Relaxed structures from a DFT study of Rh (Fm-3m); in compression along [110]

They can include metastable forms, forms that only their symmetry keeps from distorting, and reference structures, such as a clean host or a free molecule. Many lattices were held, and may come from another functional.

The crystal (Rh), relaxed in r2SCAN with its compressive strain held at 0.8% and its other strains free:
{"group": "Immm", "cell": {"a": 2.666, "b": 2.689, "c": 3.812}, "sites": [["Rh", "2a", 0, 0, 0]]}

The crystal (Rh), relaxed in r2SCAN with its compressive strain held at 2% and its other strains free:
{"group": "Immm", "cell": {"a": 2.633, "b": 2.692, "c": 3.83}, "sites": [["Rh", "2a", 0, 0, 0]]}

The crystal (Rh), relaxed in r2SCAN with its compressive strain held at 4% and its other strains free:
{"group": "Immm", "cell": {"a": 2.58, "b": 2.697, "c": 3.862}, "sites": [["Rh", "2a", 0, 0, 0]]}

The crystal (Rh), relaxed in r2SCAN with its compressive strain held at 6% and its other strains free:
{"group": "Immm", "cell": {"a": 2.526, "b": 2.701, "c": 3.898}, "sites": [["Rh", "2a", 0, 0, 0]]}

The crystal (Rh), relaxed in r2SCAN with its compressive strain held at 8% and its other strains free:
{"group": "Immm", "cell": {"a": 2.472, "b": 2.706, "c": 3.939}, "sites": [["Rh", "2a", 0, 0, 0]]}

The crystal (Rh), relaxed in r2SCAN with its compressive strain held at 10% and its other strains free:
{"group": "Immm", "cell": {"a": 2.418, "b": 2.71, "c": 3.986}, "sites": [["Rh", "2a", 0, 0, 0]]}

The crystal (Rh), relaxed in r2SCAN with its compressive strain held at 12% and its other strains free:
{"group": "Immm", "cell": {"a": 2.365, "b": 2.714, "c": 4.044}, "sites": [["Rh", "2a", 0, 0, 0]]}

The crystal (Rh), relaxed in r2SCAN with its compressive strain held at 14% and its other strains free:
{"group": "Immm", "cell": {"a": 2.311, "b": 2.711, "c": 4.143}, "sites": [["Rh", "2a", 0, 0, 0]]}

The crystal (Rh), relaxed in r2SCAN with its compressive strain held at 16% and its other strains free:
{"group": "Immm", "cell": {"a": 2.257, "b": 2.693, "c": 4.314}, "sites": [["Rh", "2a", 0, 0, 0]]}

The crystal (Rh), relaxed in r2SCAN with its compressive strain held at 20% and its other strains free:
{"group": "Immm", "cell": {"a": 2.15, "b": 2.76, "c": 4.667}, "sites": [["Rh", "2a", 0, 0, 0]]}

The crystal (Rh), relaxed in r2SCAN with its compressive strain held at 22% and its other strains free:
{"group": "Immm", "cell": {"a": 2.096, "b": 2.783, "c": 4.789}, "sites": [["Rh", "2a", 0, 0, 0]]}

The crystal (Rh), relaxed in r2SCAN with its compressive strain held at 19% and its other strains free:
{"group": "Immm", "cell": {"a": 2.177, "b": 2.745, "c": 4.595}, "sites": [["Rh", "2a", 0, 0, 0]]}

The crystal (Rh), relaxed in r2SCAN with its compressive strain held at 18.5% and its other strains free:
{"group": "Immm", "cell": {"a": 2.19, "b": 2.733, "c": 4.54}, "sites": [["Rh", "2a", 0, 0, 0]]}

The crystal (Rh), relaxed in r2SCAN with its compressive strain held at 18% and its other strains free:
{"group": "Immm", "cell": {"a": 2.203, "b": 2.721, "c": 4.482}, "sites": [["Rh", "2a", 0, 0, 0]]}

The crystal (Rh), relaxed in r2SCAN with its compressive strain held at 17.33% and its other strains free:
{"group": "Immm", "cell": {"a": 2.221, "b": 2.708, "c": 4.397}, "sites": [["Rh", "2a", 0, 0, 0]]}

The crystal (Rh), relaxed in PBEsol with its compressive strain held at 0.8% and its other strains free:
{"group": "Immm", "cell": {"a": 2.652, "b": 2.675, "c": 3.792}, "sites": [["Rh", "2a", 0, 0, 0]]}

The crystal (Rh), relaxed in PBEsol with its compressive strain held at 2% and its other strains free:
{"group": "Immm", "cell": {"a": 2.62, "b": 2.677, "c": 3.811}, "sites": [["Rh", "2a", 0, 0, 0]]}

The crystal (Rh), relaxed in PBEsol with its compressive strain held at 4% and its other strains free:
{"group": "Immm", "cell": {"a": 2.566, "b": 2.681, "c": 3.843}, "sites": [["Rh", "2a", 0, 0, 0]]}

The crystal (Rh), relaxed in PBEsol with its compressive strain held at 6% and its other strains free:
{"group": "Immm", "cell": {"a": 2.513, "b": 2.685, "c": 3.878}, "sites": [["Rh", "2a", 0, 0, 0]]}

The crystal (Rh), relaxed in PBEsol with its compressive strain held at 8% and its other strains free:
{"group": "Immm", "cell": {"a": 2.459, "b": 2.689, "c": 3.918}, "sites": [["Rh", "2a", 0, 0, 0]]}

The crystal (Rh), relaxed in PBEsol with its compressive strain held at 10% and its other strains free:
{"group": "Immm", "cell": {"a": 2.406, "b": 2.694, "c": 3.964}, "sites": [["Rh", "2a", 0, 0, 0]]}

The crystal (Rh), relaxed in PBEsol with its compressive strain held at 12% and its other strains free:
{"group": "Immm", "cell": {"a": 2.352, "b": 2.696, "c": 4.023}, "sites": [["Rh", "2a", 0, 0, 0]]}

The crystal (Rh), relaxed in PBEsol with its compressive strain held at 14% and its other strains free:
{"group": "Immm", "cell": {"a": 2.299, "b": 2.692, "c": 4.121}, "sites": [["Rh", "2a", 0, 0, 0]]}

The crystal (Rh), relaxed in PBEsol with its compressive strain held at 16% and its other strains free:
{"group": "Immm", "cell": {"a": 2.245, "b": 2.678, "c": 4.271}, "sites": [["Rh", "2a", 0, 0, 0]]}

The crystal (Rh), relaxed in PBEsol with its compressive strain held at 20% and its other strains free:
{"group": "Immm", "cell": {"a": 2.138, "b": 2.735, "c": 4.579}, "sites": [["Rh", "2a", 0, 0, 0]]}

The crystal (Rh), relaxed in PBEsol with its compressive strain held at 22% and its other strains free:
{"group": "Immm", "cell": {"a": 2.085, "b": 2.762, "c": 4.725}, "sites": [["Rh", "2a", 0, 0, 0]]}

The crystal (Rh), relaxed in PBEsol with its compressive strain held at 19% and its other strains free:
{"group": "Immm", "cell": {"a": 2.165, "b": 2.72, "c": 4.511}, "sites": [["Rh", "2a", 0, 0, 0]]}

The crystal (Rh), relaxed in PBEsol with its compressive strain held at 18% and its other strains free:
{"group": "Immm", "cell": {"a": 2.192, "b": 2.697, "c": 4.4}, "sites": [["Rh", "2a", 0, 0, 0]]}

The crystal (Rh), relaxed in RPBE with its compressive strain held at 0.8% and its other strains free:
{"group": "Immm", "cell": {"a": 2.703, "b": 2.727, "c": 3.865}, "sites": [["Rh", "2a", 0, 0, 0]]}

The crystal (Rh), relaxed in RPBE with its compressive strain held at 2% and its other strains free:
{"group": "Immm", "cell": {"a": 2.67, "b": 2.729, "c": 3.883}, "sites": [["Rh", "2a", 0, 0, 0]]}

The crystal (Rh), relaxed in RPBE with its compressive strain held at 4% and its other strains free:
{"group": "Immm", "cell": {"a": 2.616, "b": 2.733, "c": 3.915}, "sites": [["Rh", "2a", 0, 0, 0]]}

The crystal (Rh), relaxed in RPBE with its compressive strain held at 6% and its other strains free:
{"group": "Immm", "cell": {"a": 2.561, "b": 2.737, "c": 3.95}, "sites": [["Rh", "2a", 0, 0, 0]]}

The crystal (Rh), relaxed in RPBE with its compressive strain held at 8% and its other strains free:
{"group": "Immm", "cell": {"a": 2.507, "b": 2.742, "c": 3.99}, "sites": [["Rh", "2a", 0, 0, 0]]}

The crystal (Rh), relaxed in RPBE with its compressive strain held at 10% and its other strains free:
{"group": "Immm", "cell": {"a": 2.452, "b": 2.746, "c": 4.037}, "sites": [["Rh", "2a", 0, 0, 0]]}

The crystal (Rh), relaxed in RPBE with its compressive strain held at 12% and its other strains free:
{"group": "Immm", "cell": {"a": 2.398, "b": 2.749, "c": 4.096}, "sites": [["Rh", "2a", 0, 0, 0]]}

The crystal (Rh), relaxed in RPBE with its compressive strain held at 14% and its other strains free:
{"group": "Immm", "cell": {"a": 2.343, "b": 2.747, "c": 4.196}, "sites": [["Rh", "2a", 0, 0, 0]]}

The crystal (Rh), relaxed in RPBE with its compressive strain held at 16% and its other strains free:
{"group": "Immm", "cell": {"a": 2.289, "b": 2.731, "c": 4.359}, "sites": [["Rh", "2a", 0, 0, 0]]}

The crystal (Rh), relaxed in RPBE with its compressive strain held at 20% and its other strains free:
{"group": "Immm", "cell": {"a": 2.18, "b": 2.798, "c": 4.694}, "sites": [["Rh", "2a", 0, 0, 0]]}

The crystal (Rh), relaxed in RPBE with its compressive strain held at 22% and its other strains free:
{"group": "Immm", "cell": {"a": 2.125, "b": 2.818, "c": 4.821}, "sites": [["Rh", "2a", 0, 0, 0]]}

The crystal (Rh), relaxed in RPBE with its compressive strain held at 19% and its other strains free:
{"group": "Immm", "cell": {"a": 2.207, "b": 2.779, "c": 4.622}, "sites": [["Rh", "2a", 0, 0, 0]]}

The crystal (Rh), relaxed in RPBE with its compressive strain held at 18.5% and its other strains free:
{"group": "Immm", "cell": {"a": 2.221, "b": 2.766, "c": 4.563}, "sites": [["Rh", "2a", 0, 0, 0]]}

The crystal (Rh), relaxed in RPBE with its compressive strain held at 18% and its other strains free:
{"group": "Immm", "cell": {"a": 2.234, "b": 2.754, "c": 4.506}, "sites": [["Rh", "2a", 0, 0, 0]]}

The crystal (Rh), relaxed in RPBE with its compressive strain held at 17% and its other strains free:
{"group": "Immm", "cell": {"a": 2.262, "b": 2.74, "c": 4.4}, "sites": [["Rh", "2a", 0, 0, 0]]}

The crystal (Rh), relaxed in RPBE with its compressive strain held at 17.53% and its other strains free:
{"group": "Immm", "cell": {"a": 2.247, "b": 2.748, "c": 4.451}, "sites": [["Rh", "2a", 0, 0, 0]]}
